Simulation summary

r²SCAN+rVV10 gives F2 adsorbed on θ-TaN(0001), with a full layer of NH in the places of the next N (coverage 1.12 per nm², reacted: split into 2 × F (on Ta), 1 F-F bond opened) (remark: an idealized termination) a minimum F-Ta distance between adsorbate F and surface Ta of 1.92 Å. rev-vdW-DF2 gives WF6 adsorbed on bare Ta(110) (coverage 0.81 per nm², intact) (remark: at best metastable, as a reacted form is lower in r2SCAN+rVV10) a minimum F-Ta distance between adsorbate F and surface Ta of 2.12 Å.